Calculated properties

Crystal  System  Functional  Remark  Result
amorphous oxide with a metal composition of In:Ga:Zn = 2:1:2  O atom (bonded to 4 In; 3.32 Å from the defect) at interstitial H (charge +1; as a hydroxyl; nearest metals Zn at 2.5 Å, Zn at 2.5 Å, Zn at 2.5 Å, In at 2.6 Å and In at 2.7 Å)  LAK on r2SCAN geometries  such values missed their lab check; a learned potential made the glass; the structure isn't a minimum in HSE06  quadrupole coupling C_Q of ¹⁷O -1.96 MHz
amorphous In-Ga-Zn oxide (In:Ga:Zn = 5:1:6)  O atom (bonded to 2 In and 3 Zn at 2.04 to 2.43 Å), defect-free, quenched sample 4  r2SCAN with semicore states  such values missed their lab check; a learned potential made the glass  quadrupole coupling C_Q of ¹⁷O 1.45 MHz
amorphous InGaZnO4 (cooled at 270 K/ps)  O atom (bonded to 1 In and 2 Ga; 3.11 Å from the defect) at an O vacancy (charge 0; the missing O was bonded to 2 In, 1 Ga and 1 Zn; nearest metals Ga at 1.5 Å, Zn at 2.2 Å, In at 2.3 Å, In at 2.8 Å and Ga at 3.3 Å)  HSE06 on r2SCAN geometries  such values missed their lab check; a learned potential made the glass  quadrupole coupling C_Q of ¹⁷O 4.90 MHz
amorphous oxide with a metal composition of In:Ga:Zn = 1:3:2  O atom (bonded to 4 Zn; 3.94 Å from the defect) at an O vacancy holding two H (charge +2; as one H on metal and a hydroxyl; the missing O was bonded to 2 Ga and 1 Zn; nearest metals Ga at 1.9 Å, Ga at 2.0 Å, Zn at 2.9 Å, Ga at 3.3 Å and Ga at 3.3 Å)  DFT (r2SCAN)  such values missed their lab check; a learned potential made the glass  quadrupole coupling C_Q of ¹⁷O -1.33 MHz; field-gradient asymmetry η 0.71
amorphous oxide with a metal composition of In:Ga:Zn = 1:2:1  O atom (bonded to 1 In and 2 Ga; 2.70 Å from the defect) at an O vacancy holding two H (charge +2; as one H on metal and a hydroxyl; the missing O was bonded to 1 In, 2 Ga and 1 Zn; nearest metals Zn at 1.8 Å, In at 2.0 Å, Ga at 2.4 Å, Ga at 2.8 Å and Ga at 3.2 Å)  HSE06 on r2SCAN geometries  such values missed their lab check; a learned potential made the glass; includes a lasting rearrangement of the glass  quadrupole coupling C_Q of ¹⁷O 5.65 MHz
amorphous In-Zn-O with In:Zn = 1:3  O atom (bonded to 2 In and 2 Zn; 3.14 Å from the defect) at an O vacancy holding one H (charge -1; as H on metal; the missing O was bonded to 1 In and 3 Zn; nearest metals Zn at 1.9 Å, Zn at 2.0 Å, Zn at 2.1 Å, In at 2.1 Å and Zn at 3.0 Å)  HSE06 on r2SCAN geometries  such values missed their lab check; a learned potential made the glass; it may ionize in a larger cell; metals trap two of the electrons, and in HSE06 such forms are almost never as stable as charge +1; the sign means little, as η is near 1  quadrupole coupling C_Q of ¹⁷O 3.74 MHz
amorphous oxide with a metal composition of In:Ga:Zn = 1:3:6  O atom (bonded to 1 Ga and 2 Zn at 1.79 to 1.93 Å), melt-quench model no. 4, without defects  DFT (r2SCAN)  such values missed their lab check; a learned potential made the glass; the sign means little, as η is near 1  quadrupole coupling C_Q of ¹⁷O -4.59 MHz; field-gradient asymmetry η 0.97
amorphous oxide with a metal composition of In:Ga:Zn = 1:1:2  O atom (bonded to 2 In and 2 Zn; 3.16 Å from the defect) at an O vacancy (charge +2; the missing O was bonded to 1 In and 3 Zn; nearest metals Zn at 2.0 Å, Zn at 2.0 Å, Zn at 2.3 Å, In at 2.4 Å and In at 3.3 Å)  LAK on r2SCAN geometries  such values missed their lab check; a learned potential made the glass; includes a lasting rearrangement of the glass  quadrupole coupling C_Q of ¹⁷O 1.92 MHz
amorphous oxide with a metal composition of In:Ga:Zn = 2:2:1  O atom (bonded to 2 In and 1 Ga; 2.53 Å from the defect) at interstitial H (charge +1; as a hydroxyl; nearest metals Ga at 2.4 Å, In at 2.5 Å, Ga at 2.5 Å, Zn at 2.6 Å and Ga at 2.9 Å)  DFT (r2SCAN)  such values missed their lab check; a learned potential made the glass  quadrupole coupling C_Q of ¹⁷O 5.81 MHz; field-gradient asymmetry η 0.23
amorphous oxide with a metal composition of In:Ga:Zn = 3:2:1  O atom (bonded to 3 In and 1 Zn; 2.77 Å from the defect) at an O vacancy (charge +2; the missing O was bonded to 3 In and 1 Ga; nearest metals In at 2.1 Å, In at 2.5 Å, In at 2.5 Å, Ga at 2.8 Å and Ga at 3.7 Å)  LAK on r2SCAN geometries  such values missed their lab check; a learned potential made the glass  quadrupole coupling C_Q of ¹⁷O 2.46 MHz
amorphous oxide with a metal composition of In:Ga:Zn = 2:1:1  O atom (bonded to 1 In and 2 Ga; 2.43 Å from the defect) at interstitial H (charge -1; as a hydroxyl; nearest metals Ga at 2.4 Å, Ga at 2.7 Å, In at 2.7 Å, Ga at 2.8 Å and Ga at 3.1 Å)  DFT (r2SCAN)  such values missed their lab check; a learned potential made the glass; the structure isn't a minimum in HSE06; it may ionize in a larger cell; metals trap two of the electrons, and in HSE06 such forms are almost never as stable as charge +1  quadrupole coupling C_Q of ¹⁷O 5.07 MHz; field-gradient asymmetry η 0.85
amorphous oxide with a metal composition of In:Ga:Zn = 1:1:4  O atom (bonded to 1 In and 3 Zn; to 3 Zn without the defect; 3.99 Å from the defect) at an O vacancy (charge +2; the missing O was bonded to 1 In, 1 Ga and 2 Zn; nearest metals Ga at 2.0 Å, Zn at 2.1 Å, Zn at 2.6 Å, In at 2.7 Å and Zn at 3.2 Å)  DFT (r2SCAN)  such values missed their lab check; a learned potential made the glass; includes a lasting rearrangement of the glass; the sign means little, as η is near 1  quadrupole coupling C_Q of ¹⁷O 2.00 MHz; field-gradient asymmetry η 0.91
amorphous oxide with a metal composition of In:Ga:Zn = 4:2:3  O atom (bonded to 3 In and 1 Ga; 3.94 Å from the defect) at an O vacancy holding two H (charge 0; as two H on metals; the missing O was bonded to 4 In; nearest metals In at 2.1 Å, In at 2.2 Å, In at 2.6 Å, In at 2.6 Å and In at 3.3 Å)  LAK on r2SCAN geometries  such values missed their lab check; a learned potential made the glass  quadrupole coupling C_Q of ¹⁷O 1.52 MHz
amorphous In-Zn-O with In:Zn = 1:2  O atom (bonded to 1 In and 2 Zn at 1.88 to 2.12 Å), melt-quench model no. 2, without defects  HSE06 on r2SCAN geometries  such values missed their lab check; a learned potential made the glass  quadrupole coupling C_Q of ¹⁷O 3.90 MHz
amorphous oxide with a metal composition of In:Ga:Zn = 10:1:1  O atom (bonded to 4 In at 2.10 to 2.26 Å) (the lower in coupling of 2 such), melt-quench model no. 3, without defects  LAK on r2SCAN geometries  such values missed their lab check; a learned potential made the glass  quadrupole coupling C_Q of ¹⁷O -1.61 MHz
amorphous Ga-Zn-O with Ga:Zn = 1:1  O atom (bonded to 1 Ga and 2 Zn; 3.94 Å from the defect) at interstitial H (charge +1; as a hydroxyl; nearest metals Zn at 2.4 Å, Zn at 2.4 Å, Zn at 2.5 Å, Ga at 2.6 Å and Ga at 2.7 Å)  LAK on r2SCAN geometries  such values missed their lab check; a learned potential made the glass; includes a lasting rearrangement of the glass  quadrupole coupling C_Q of ¹⁷O 4.84 MHz